Computed values

alpha-quartz silicon dioxide (space group P3_221, trigonal), As incorporated on the Si sublattice complexed with B incorporated on the Si sublattice, charge +1, spin 1/2, about C1 symmetry, nucleus: As with 4 O at 1.66 to 1.68 Å, part of the defect, 3.92 Å from the atom with the most spin
functional: PBEsol on HSE06 geometries
remark: HSE06, which gave the structure, may spread the hole too far
CQ(⁷⁵As): -33.4 MHz
spin-up minus spin-down electron count in the atom's Voronoi cell: -0.001 electrons

GaN (space group P63mc) with 2.08% Si occupancy of the Ga sites (9.2×10²⁰ Si atoms per cm³), periodic neutral impurities, r2SCAN lattice of the undoped host, spin-orbit coupling neglected
functional: LAK on r2SCAN geometries
remark: not checked against measurements
free electrons per dopant: 1

bare W(110), surface W atom (bonded to H and 10 W, and to N of the adsorbate; 0.1 Å above the adsorbate-free surface's top heavy atom) beside reacted NH2 (split into NH (on W) and H (on W)), coverage 0.88 per nm²
functional: RPBE ΔSCF on r2SCAN+rVV10 geometries
remark: its lab check passed, but had no case like this; other products may be lower
W 4f7/2 core-electron binding energy (CEBE) from EF on a scale anchored to one measured line: 31.41 eV
tungsten 4f7/2 core-electron binding energy shift (ΔCEBE) from the same level in the substrate: 0.01 eV

gaseous CrF3, name: chromium trifluoride
functional: ωB97X-D3(BJ)
central atom–ligand distance d(Cr–F): 1.727 Å
angle subtended at Cr by two F atoms: 120 degrees

P⁻ + Cl channel of DEA to gaseous PCl
functional: CCSD(T)//ωB97X-D3(BJ)
remark: not checked against measurements
thermochemical onset at 0 K: 2.51 eV

the gas-phase reaction MoHBr4 → MoBr3 + HBr
functional: CCSD(T)//PBE0-D3(BJ)
remark: not checked against measurements; the program warned about an electronic state; the products need a change of spin
one-step enthalpic barrier at 298 K: 115.9 kJ/mol

boron nitride (space group F-43m, cubic), C_B at the ISF on the (111) plane, q = +1
functional: PBEsol on r2SCAN geometries
remark: not checked against measurements
dopant segregation energy at the site closest to the fault plane, taken from the side of the polar fault with the lower dopant energy, negative values meaning segregation is favored: 0.051 eV
dopant segregation energy at the most favorable site near the fault, taken from the side of the polar fault with the lower dopant energy, negative values meaning segregation is favored: -0.025 eV

monoclinic hafnia, In incorporated on the Hf sublattice complexed with the O vacancy, charge +2, spin 1/2, on the O site with 3 Hf at a mean 2.08 Å, about C1 symmetry, nucleus: O with 2 Hf at 2.03 to 2.16 Å and 1 In at 2.12 Å, 2.67 Å from the atom with the most spin
functional: hybrid DFT (HSE06)
¹⁷O hyperfine coupling (Axx + Ayy + Azz)/3: -10.8 MHz
b(¹⁷O) in A∥ = a + 2b: -10.8 MHz
¹⁷O quadrupolar coupling constant CQ: -3.13 MHz
electric field gradient asymmetry parameter: 0.74
spin-up minus spin-down electron count in the atom's Voronoi cell: 0.059 electrons
integrated s spin density inside the atomic PAW sphere: 0.002 electrons